Formula; Space group; Method; Bulk elastic modulus [GPa]
Ga5Cu5O10N2; P2/m; r2SCAN+U+rVV10; 48
D03 WTa3; -; r²SCAN; 230
Rb15GaBF4Br15; R3m; r2SCAN+rVV10; 16
Cs4Li3AlAs2Te2; Pccm; r2SCAN+rVV10; 21
NiLaGe2; Cmcm; r²SCAN; 101
NaZr8Al2Sn4N4; Pm; r²SCAN; 77
LaMgPd2Al; P4/nmm; r²SCAN; 82
IrPrGe; P4/nmm; r²SCAN; 80